Simulation summary

SrNbSi₂O₇ (No. 5)
functional: DFT-r2SCAN
Nb 4d electron count per atom (filled states): 2.8
barycentre of the filled part of the Nb 4d band referenced to the valence band edge Ev: -5.01 eV
Si 3p electron count per atom (filled states): 0.9
barycentre of the filled part of the Si 3p band referenced to the valence band edge Ev: -7.36 eV
O 2p electron count per atom (filled states): 5.1
barycentre of the filled part of the O 2p band referenced to the valence band edge Ev: -5.74 eV

CaAgAu₂Zn₄ (No. 166)
functional: DFT-r2SCAN
Ag 4d electron count per atom (filled states): 9.9
occupied Ag 4d band center relative to the Fermi level: -5.34 eV
Au 5d electron count per atom (filled states): 9.8
occupied Au 5d band center relative to the Fermi level: -4.91 eV
Zn 3d electron count per atom (filled states): 10
occupied Zn 3d band center relative to the Fermi level: -7.63 eV

Ag₃(NO₃)₂(SCN) (No. 2)
functional: DFT-r2SCAN
Ag 4d electron count per atom (filled states): 9.9
barycentre of the filled part of the Ag 4d band referenced to the valence band edge Ev: -2.25 eV
C 2p electron count per atom (filled states): 2.1
barycentre of the filled part of the C 2p band referenced to the valence band edge Ev: -4.98 eV
N 2p electron count per atom (filled states): 2.4
barycentre of the filled part of the N 2p band referenced to the valence band edge Ev: -6.89 eV

Cu₃MgScSe₄ (No. 215)
functional: DFT-r2SCAN
Cu 3d electron count per atom (filled states): 9.8
barycentre of the filled part of the Cu 3d band referenced to the valence band edge Ev: -1.72 eV
Sc 3d electron count per atom (filled states): 2.0
Se 4p electron count per atom (filled states): 5.0
barycentre of the filled part of the Se 4p band referenced to the valence band edge Ev: -3.42 eV

In₃(BF₄)F₂ (No. 63)
functional: r2SCAN+rVV10
F 2p electron count per atom (filled states): 5.5
barycentre of the filled part of the F 2p band referenced to the valence band edge Ev: -5.53 eV

Sc₄PdTe (No. 62)
functional: DFT-r2SCAN
Sc 3d electron count per atom (filled states): 1.9
occupied Sc 3d band center relative to the Fermi level: -1.48 eV
Pd 4d electron count per atom (filled states): 9.2
occupied Pd 4d band center relative to the Fermi level: -3.82 eV
Te 5s electron count per atom (filled states): 1.7
occupied Te 5s band center relative to the Fermi level: -12.71 eV

LiGaThCl₆ (No. 163)
functional: r2SCAN+rVV10
Ga 4s electron count per atom (filled states): 2.0
barycentre of the filled part of the Ga 4s band referenced to the valence band edge Ev: -2.44 eV
Ga 4p electron count per atom (filled states): 0.8
Th 6d electron count per atom (filled states): 2.0
Th 5f electron count per atom (filled states): 0.6
barycentre of the filled part of the Th 5f band referenced to the valence band edge Ev: -2.24 eV

C₁₄H₁₄O₂S (No. 7)
functional: r2SCAN+rVV10
S 3p electron count per atom (filled states): 1.8
barycentre of the filled part of the S 3p band referenced to the valence band edge Ev: -6.70 eV

Rb₃LaAc₂S₆ (No. 12)
functional: r2SCAN+rVV10
Ac 5f electron count per atom (filled states): 0.5
barycentre of the filled part of the Ac 5f band referenced to the valence band edge Ev: -1.77 eV
S 3p electron count per atom (filled states): 4.9
barycentre of the filled part of the S 3p band referenced to the valence band edge Ev: -0.81 eV

BiTiWO₆ (No. 5)
functional: r2SCAN+U
Bi 6s electron count per atom (filled states): 1.8
barycentre of the filled part of the Bi 6s band referenced to the valence band edge Ev: -9.79 eV
Bi 6p electron count per atom (filled states): 1.1
barycentre of the filled part of the Bi 6p band referenced to the valence band edge Ev: -5.92 eV
Ti 3d electron count per atom (filled states): 1.9
barycentre of the filled part of the Ti 3d band referenced to the valence band edge Ev: -5.34 eV

Ca₂CuAlO₅ (No. 46)
functional: DFT-r2SCAN
Cu 3d electron count per atom (filled states): 8.9
occupied Cu 3d band center relative to the Fermi level: -4.00 eV
Al 3p electron count per atom (filled states): 0.7
occupied Al 3p band center relative to the Fermi level: -4.44 eV
O 2p electron count per atom (filled states): 5.2
occupied O 2p band center relative to the Fermi level: -3.17 eV

Mn₂HfGe₄O₁₂ (No. 125)
functional: r2SCAN+U
Mn 3d electron count per atom (filled states): 5.2
barycentre of the filled part of the Mn 3d band referenced to the valence band edge Ev: -2.47 eV
Hf 5d electron count per atom (filled states): 1.6
barycentre of the filled part of the Hf 5d band referenced to the valence band edge Ev: -5.08 eV
Ge 4s electron count per atom (filled states): 0.5
barycentre of the filled part of the Ge 4s band referenced to the valence band edge Ev: -8.98 eV

CsNaOsO₄ (No. 82)
functional: DFT-r2SCAN
Cs 5p electron count per atom (filled states): 6.0
barycentre of the filled part of the Cs 5p band referenced to the valence band edge Ev: -8.00 eV
Os 5d electron count per atom (filled states): 5.1
barycentre of the filled part of the Os 5d band referenced to the valence band edge Ev: -5.47 eV
O 2p electron count per atom (filled states): 4.8
barycentre of the filled part of the O 2p band referenced to the valence band edge Ev: -3.86 eV

Th₇Co₃ (No. 186)
functional: DFT-r2SCAN
Th 6d electron count per atom (filled states): 2.9
occupied Th 6d band center relative to the Fermi level: -1.86 eV
Th 5f electron count per atom (filled states): 0.5
occupied Th 5f band center relative to the Fermi level: -1.29 eV
Co 3d electron count per atom (filled states): 7.9
occupied Co 3d band center relative to the Fermi level: -1.87 eV

Ag3IBr6 (P21)
functional: r2SCAN+rVV10
Ag 4d electron count per atom (filled states): 9.8
barycentre of the filled part of the Ag 4d band referenced to the valence band edge Ev: -2.78 eV
I 5p electron count per atom (filled states): 4.4
barycentre of the filled part of the I 5p band referenced to the valence band edge Ev: -3.22 eV
Br 4p electron count per atom (filled states): 5.4
barycentre of the filled part of the Br 4p band referenced to the valence band edge Ev: -2.30 eV

Ti₈CN₇ (No. 225)
functional: DFT-r2SCAN
Ti 3d electron count per atom (filled states): 2.5
occupied Ti 3d band center relative to the Fermi level: -4.09 eV
C 2p electron count per atom (filled states): 3.4
occupied C 2p band center relative to the Fermi level: -4.14 eV
N 2p electron count per atom (filled states): 4.2
occupied N 2p band center relative to the Fermi level: -5.44 eV